DFT results

[HSEsol] trigonal In₂Te₃ in P3m1, no. 156: calculated band gap E_g = 0.00 eV [lab value: In2Te3 (α, F-43m): band gap 1.1 eV (298 K)]
[PBE] MgO, uniaxial strain ε = +0.75% along [110]: calculated minimum vertical band gap = 4.410 eV [lab value: unstrained MgO (Fm-3m): band gap 7.6 eV]
[PBE+D3(BJ)] Cd2ZnTe3 in P63mc (remark: doubtful: it includes the strain energy of another functional's geometry): total energy minus that of the P3m1 configuration in which 33% of pairs are unlike = -0.006 meV per atom
[r2SCAN] Ba3ZrTi2O9 in Pmm2, +3.6% biaxial strain in the (001) plane: mean atomic volume = 14.3 Å3/atom
[PBEsol] monoclinic AsGa₃NP in Cm, no. 8, (001) biaxial strain, ε = +1%: maximum distance from P to its first-shell neighbors = 2.395 Å, ε_⊥ (normal to the (001) plane) = -0.829 %
[PBE] WMo3S8 in P-6m2, on the lattice of WMo3Se8: directionally averaged hole effective mass (harmonic mean) = 0.885 m0
[EAM (force field)] hcp Ag in P6₃/mmc, no. 194, hexagonal close-packed starting structure: energy per atom referenced to the R3̄m structure = 0.13 meV per atom
[PBEsol] cubic O₃W, +1.5% (110) biaxial strain, out-of-plane dimension fixed (remark: without LO-TO splitting): highest-frequency Γ mode without LO–TO splitting = 542 cm-1
[rSCAN] monoclinic PtSn₂Te₈Zr in C2/m, no. 12 (remark: doubtful: it includes the strain energy of another functional's geometry): enthalpy of formation = -0.37 eV/atom
[RPBE] MgZnSiGeO6 in R3, +0.5% uniaxial strain along [0001] (remark: doubtful): directionally averaged hole effective mass (harmonic mean) = 2.277 m0
[r2SCAN] monoclinic Mo₃N₄Nb in P2/m, no. 10, uniaxial [001] strain of -1.5%, laterally clamped: average nearest-neighbor distance ⟨d_NN⟩ = 2.168 Å, smallest first-neighbour distance of nitrogen = 2.159 Å, maximum distance from N to its first-shell neighbors = 2.187 Å
[PBEsol] orthorhombic NiSiTi, +2% (001) biaxial strain, out-of-plane dimension fixed: average nearest-neighbor distance ⟨d_NN⟩ = 2.407 Å, smallest first-neighbour distance of nickel = 2.308 Å, maximum distance from Ni to its first-shell neighbors = 2.937 Å
[PET-OMat-S (machine-learned potential)] Zr4Si3Ge in P2/m: bulk elastic modulus = 103 GPa
[PBE] Hf2SiGe in Pmma: ρ_calc = 9.253 g/cm³, average nearest-neighbor distance ⟨d_NN⟩ = 2.741 Å, unit-cell parameter a = 6.652 Å, b-axis lattice constant = 3.779 Å, c lattice constant = 6.534 Å, mean bond length between the Hf site and its 10 nearest neighbours = 3.065 Å
[PBE] C15 TaV₂ in Fd3̄m, no. 227, fixed HfV₂ cell: mean density of states in a window of roughly ±0.2 eV centred on E_F = 1.500 states/eV per atom
[revPBE] trigonal InN₃Sc₂ in P3̄m1, no. 164, at p = 3 GPa: average electron effective mass = 0.51 m0
[PBE] rutile O₂Sn in P4₂/mnm, no. 136, (001) biaxial strain, ε = +1%: ε_⊥ (normal to the (001) plane) = -0.651 %
[SCAN] tetragonal BrCl₂CsPb in P4/mmm, no. 123, uniaxial strain ε = -1% along [100]: directionally averaged hole effective mass (harmonic mean) = 0.174 m0
[PBEsol] Sn3S2Se in C2/c: calculated band gap E_g = 0.00 eV
[PBE] monoclinic Al₄Co₃ in C2/m, no. 12: enthalpy of formation = -0.20 eV/atom
[PBEsol] monoclinic ordered Ge₀.₅Si₀.₅O₂ in C2, no. 5, at p = 4 GPa: calculated minimum vertical band gap = 4.369 eV
[PET-OMAD-S (machine-learned potential)] trigonal MoN₆W₅ in P3m1, no. 156: mean atomic volume = 11.5 Å3/atom
[PBE] NdYFe2Al2 in Amm2: enthalpy of formation = -0.23 eV/atom
[PBEsol] 2H-CuInO₂ in P6₃/mmc, no. 194, (112̄0) biaxial strain, ε = -1.6%: energy difference ΔE with respect to the unstrained lattice = 6.254 meV per atom, mean biaxial stress (tension positive) = -4.401 GPa